First-principles data

With r²SCAN+rVV10, we obtain for the reaction AsH2C(CH3)3(g) → AsHC(CH3)3* + H* (dissociative adsorption) at the two atoms of one dimer (bare Si and bare Si) on clean Si(001)-(2×1) (2.36 nm² cell) a product-state bond length of the newly formed As–Si bond of 2.38 angstrom and a product-state bond length of the newly formed H–Si bond of 1.49 angstrom.